- interstitial H near the interface of HfO2 on GaN(0001), 2.4 Å into the GaN from interface 2, the N face, (000-1), of GaN against HfO2, bonded to 1 N at charge +1, bonded to 3 Ga at charge -1: hybrid DFT (HSE06) (remark: one site in one model; shallow levels aren't counted; its depth differs with its charge) thermodynamically stable charge state for all Fermi levels in the GaN gap 1 e
- near-interface Ga dangling bond (N3 backbonds) + NH$_2$, Si$_3$N$_4$ on polar GaN, depth 0.6 Å in the GaN, Ga-polar (0001) face against Si$_3$N$_4$, interface 1: HISS (remark: one site in one model; shallow levels aren't counted; a lower structure may be missing; its depth differs with its charge) thermodynamically stable charge state for all Fermi levels in the GaN gap 0.00 e
- N vacancy with added 2 F near the interface of pseudomorphic Al0.25Ga0.75N on GaN(0001), 1.0 Å into the Al0.25Ga0.75N from interface 1, the Ga face, (0001), of GaN against Al0.25Ga0.75N: DFT (r2SCAN) (remark: one site in one model; shallow levels aren't counted) thermodynamically stable charge state for all Fermi levels in the GaN gap 1 e